crystal & space group & theory & remark & mixing energy relative to K2NaI3 and K2NaBr3 in the Immm structure [meV/atom] \\
\hline
K2NaI2Br & Immm, orthorhombic & DFT-LDA & doubtful: it includes the strain energy of another functional's geometry & 8.557 \\